monoclinic ordered MgGeSb1.5P0.5 (C2); MACE-MPA-0 (machine-learned potential); shear modulus (Hill average) 13.08 GPa; Young's modulus (Hill average) 35.80 GPa; Poisson's ratio (Hill average) 0.368; longitudinal speed of sound in a polycrystal 3.855 km/s; transverse speed of sound in a polycrystal 1.761 km/s; elastic Debye temperature 192.2 K
monoclinic La2Mn2Al2C (lanthanum manganese aluminum carbide) (C2/m); MACE-MPA-0 (machine-learned potential); shear modulus (Hill average) 23.92 GPa; Young's modulus (Hill average) 63.08 GPa; Poisson's ratio (Hill average) 0.319; longitudinal speed of sound in a polycrystal 4.041 km/s; transverse speed of sound in a polycrystal 2.085 km/s; elastic Debye temperature 257.9 K
monoclinic Y4Te3S4 (C2/m); PET-OMat-S (machine-learned potential); shear modulus (Hill average) 22.07 GPa; Young's modulus (Hill average) 57.46 GPa; Poisson's ratio (Hill average) 0.302; longitudinal speed of sound in a polycrystal 4.076 km/s; transverse speed of sound in a polycrystal 2.172 km/s; elastic Debye temperature 238.0 K
trigonal ScNiCuAl intermetallic (P-3m1); SevenNet-0 (machine-learned potential); shear modulus (Hill average) 34.41 GPa; Young's modulus (Hill average) 93.35 GPa; elastic constant C11 164.1 GPa; elastic constant C12 93.41 GPa; elastic constant C13 82.04 GPa; elastic constant C33 139.1 GPa